DFT results

Pd3PtB in #71 / r²SCAN (remark: metallic, and in good metals electrons carry most of the heat) / bulk over shear modulus: 4.63 / longitudinal sound speed: 4.40 km/s / transverse sound speed: 1.80 km/s / mean sound speed: 2.04 km/s / Debye temperature: 253 K / minimum lattice thermal conductivity: 0.78 W/(m K)
RbPuTiCl6 in #15 / r²SCAN+U+rVV10 / energy above hull: 52 meV/atom / density: 3.43 g/cm³ / formation energy with spin-orbit coupling: -2.167 eV/atom
Li3Rh2Al4 in P-3m1 / r²SCAN / width of hyperbolic range: 0.00 eV / mean interband ε2 from 800 to 2500 nm: 25
Zn3Ga2Al2 in #2 / r²SCAN / interband ε2 (0.5 eV): 127 / interband ε2 (0.75 eV): 95 / interband ε2 (1 eV): 79 / interband ε2 (1.25 eV): 48 / interband ε2 (1.5 eV): 42 / interband ε2 (2 eV): 27
YRhAl5 in P4/mmm / r²SCAN / bulk modulus: 102 GPa
Sc6CuZn5 in Cmmm / r²SCAN / volume: 18.2 Å³/atom
BaNdFe2O5 in #123 / r²SCAN+U / formation energy: -2.56 eV/atom
MnSb2O6Te in #15 / r²SCAN+U / mean Bader charge (Mn): 1.55 e / mean Bader charge (Sb): 1.94 e / mean Bader charge (O): -1.29 e / mean Bader charge (Te): 2.33 e
RbAg2SbSe4 in #121 / r²SCAN+rVV10 shifted to the HSE06 gap / refractive index at long wavelengths: 2.66 / electronic permittivity: 7.08 / refractive index at 589 nm: 3.83 / birefringence at long wavelengths: 0.288 / birefringence at 589 nm: 0.856 / onset of direct absorption at 1 per μm: 1.90 eV
Pb3O2I2 in #62 / r²SCAN+rVV10 / formation energy: -1.10 eV/atom
AgMg2F5 in Cmcm / r²SCAN / distance to the next valence band: 0.00 eV
UAsSe in P4/nmm / r²SCAN / sizes of spin moments (with spin-orbit coupling, U): 2.26 μB / net spin moment (with spin-orbit coupling): 2.48 μB per formula unit